According to PBE0-D3(BJ)//ωB97X-D3(BJ), the gas-phase reaction Si(CH3)2(N(CH3)2)2 + cyclo[NHSiH2NHSiH2] → Si(CH3)2(N(CH3)2)(NHSiH2NHSiH2N(CH3)2) (second reactant: a molecular model of a silazane ring of two Si; surface modeled: silicon nitride) (remark: not checked against measurements; a structure keeps a stray imaginary mode) has an enthalpy of the singlet transition state relative to the separated reactants at 298 K of 39.3 kJ mol⁻¹.
According to CCSD(T)//PBE0-D3(BJ), the gas-phase reaction GeCl3(O2CH) → GeHCl3 + CO2 (remark: not checked against measurements) has a one-step activation enthalpy at 298 K of 211.6 kJ mol⁻¹.
According to PBE0-D3(BJ)//ωB97X-D3(BJ), the protonolysis reaction MoCl5(g) + N2H4(g) → Mo(NH2NH)Cl4(g) + HCl(g) (remark: the same calculation in ωB97M-V missed its lab check on activation energies) has an enthalpic barrier at 298 K from infinitely separated reactants along the doublet reaction path of -38.4 kJ mol⁻¹.
According to CCSD(T)//PBE0-D3(BJ), the gas-phase reaction WCl5 + NH3 → WCl4(NH2) + HCl (remark: not checked against measurements; spin-orbit coupling is treated only roughly; the barrier from the reactants' complex may be much higher) has an enthalpy of activation at 298 K (one step, relative to separated reactants) of 15.2 kJ mol⁻¹.
According to CCSD(T)//PBE0-D3(BJ), the gas-phase reaction AlEt3 + NH3 → AlEt2(NH2) + C2H6 (remark: not checked against measurements; the barrier from the reactants' complex may be much higher) has an enthalpy of activation at 298 K (one step, relative to separated reactants) of 13.4 kJ mol⁻¹.
At the PBE0-D3(BJ)//ωB97X-D3(BJ) level, the gas-phase reaction HfCpCl3 + Si(CH3)(OSiH3)3 → Hf(CH3)Cl3 + Si(OSiH3)3(cyclo[CHCHCHCHCH]) (second reactant: a molecular model of a methyl; surface modeled: a low-k organosilicate) (remark: not checked against measurements; another of the model's groups binds in the highest saddle, which may lie too low; part of the path wasn't followed, so the barrier may be higher) shows an enthalpy of the singlet transition state relative to the separated reactants at 298 K of 220.6 kJ mol⁻¹.
According to r2SCAN-D4//PBE0-D3(BJ), the gas-phase reaction ZnH(SMe) → Zn + MeSH (remark: not checked against measurements) has a one-step activation enthalpy at 298 K of 235.1 kJ mol⁻¹.
According to PBE0-D3(BJ)//ωB97X-D3(BJ), the gas-phase reaction Hf(CH3O)3Cp + cyclo[NHSiH2NHSiH2] → Hf(NHSiH2NHSiH2(cyclo[CHCHCHCHCH]))(CH3O)3 (second reactant: a molecular model of a silazane ring of two Si; surface modeled: silicon nitride) (remark: not checked against measurements; another of the model's groups binds in the highest saddle, which may lie too low; a structure keeps a stray imaginary mode) has an enthalpy of the singlet transition state relative to the separated reactants at 298 K of 47.9 kJ mol⁻¹.
According to r2SCAN-D4//PBE0-D3(BJ), the gas-phase reaction S(NEt2)2 → SH(NEt2) + EtN=CHMe (remark: not checked against measurements) has a one-step activation enthalpy at 298 K of 169.4 kJ mol⁻¹.
At the PBE0-D3(BJ) level, the gas-phase reaction GeH3(NHMe) → GeH2 + MeNH2 (remark: not checked against measurements) shows a one-step activation enthalpy at 298 K of 215.1 kJ mol⁻¹ and a single-step entropy of activation, ΔS‡, at 298 K and 1 bar of -2 J/(mol K).
At the ωB97M(2)//PBE0-D3(BJ) level, the gas-phase reaction Mo(EtCp)2H2 + NH3 → Mo(EtCp)H2(NH2) + EtCpH (remark: not checked against measurements; the saddle lies below the separated products; the barrier from the reactants' complex may be much higher) shows an enthalpy of activation at 298 K (one step, relative to separated reactants) of 211.8 kJ mol⁻¹.
According to ωB97M-V//PBE0-D3(BJ), the gas-phase reaction SiH3(NEtMe) → SiH3(NHMe) + C2H4 (remark: not checked against measurements) has a one-step activation enthalpy at 298 K of 286.8 kJ mol⁻¹, a ΔG‡ (298 K, 1 bar), one step of 288 kJ mol⁻¹, a ΔG‡ (500 K, 1 bar), one step of 289 kJ mol⁻¹ and a ΔG‡ (700 K, 1 bar), one step of 289 kJ mol⁻¹.
According to CCSD(T)//PBE0-D3(BJ), the gas-phase reaction AgCp + H2O → Ag(OH) + CpH (remark: not checked against measurements; the saddle lies below the separated products; the barrier from the reactants' complex may be much higher) has an enthalpy of activation at 298 K (one step, relative to separated reactants) of 21.3 kJ mol⁻¹.
According to PBE0-D3(BJ)//ωB97X-D3(BJ), the gas-phase abstraction Ru(cymene)(tmm) + OH → Ru(cyclo[C(CH(CH3)2)CHCHC(CH2)CHCH])(tmm) + H2O (cymene: p-cymene, tmm: trimethylenemethane) (remark: the same calculation in ωB97M-V missed its lab check on activation energies) has an enthalpic barrier at 298 K from infinitely separated reactants along the doublet reaction path of -50.2 kJ mol⁻¹.
According to rev-vdW-DF2//PBE0-D3(BJ), the gas-phase reaction Nb(N(CH3)2)5 → NbH(N(CH3)2)4 + CH3NCH2 (remark: the same calculation in ωB97M-V missed its lab check on main-group barriers; the saddle lies below the separated products) has a ΔH‡(298 K), single step of 142.8 kJ mol⁻¹.
At the PBE0-D3(BJ) level, the gas-phase reaction Rh(acac)3 + NH3 → Rh(NH2)(acac)2 + Hacac (acac: acetylacetonato) (remark: not checked against measurements; the saddle lies below the separated products; a lower saddle may have been missed; the barrier from the reactants' complex may be much higher) shows an enthalpy of activation at 298 K (one step, relative to separated reactants) of 104.1 kJ mol⁻¹ and a ΔS^‡ of the elementary step at 298 K and 1 bar, vs. separated reactants of -136 J/(mol K).